Simulation summary

compound; symmetry; theory; remark; energy of mixing from Pt2Si and Ni2Si in the P-62m structure [meV/atom]
Ni2Pt4Si3; Amm2; MACE-MPA-0 (machine-learned potential); doubtful: the cell and its end members may not have kept one structure; 28.41